DFT results

Calculations on NaTiF4 [Cmmm] with r2SCAN (remark: the magnetic order is undecided) yield a largest atomic moment of 0.68 μB, a magnetisation of 0.15 T and a lead of parallel spins over the best other order of 0.0 meV per magnetic atom.